c-Si, substitutional Se impurity next to a substitutional Sb impurity (Se<sub>Si</sub>–Sb<sub>Si</sub>), in its lowest form at each charge by HSE06 (remark: the pair may not be bound) => shift of the defect formation energy on +1.5% hydrostatic volume change, q = +2, Fermi level pinned at the valence band maximum -165 meV
4H-SiC, substitutional N impurity at the C site next to a substitutional As impurity at the Si site (N<sub>C</sub>–As<sub>Si</sub>), in its lowest form at each charge by HSE06 (remark: not checked against measurements) => shift of the defect formation energy on +1.5% hydrostatic volume change, q = +1, Fermi level pinned at the valence band maximum -63 meV, E<sub>form</sub>(ε<sub>biax</sub> = +2%) − E<sub>form</sub>(ε<sub>biax</sub> = 0), (001) plane, q = +1, E<sub>F</sub> = E<sub>V</sub> -163 meV, strain-induced shift in formation energy for the lowest-energy defect orientation, uniaxial stress along [100], -1% strain, q = +1, E<sub>F</sub> = E<sub>VBM</sub> 47 meV, strain-induced shift in formation energy for the lowest-energy defect orientation, uniaxial stress along [100], +1% strain, q = +1, E<sub>F</sub> = E<sub>VBM</sub> -51 meV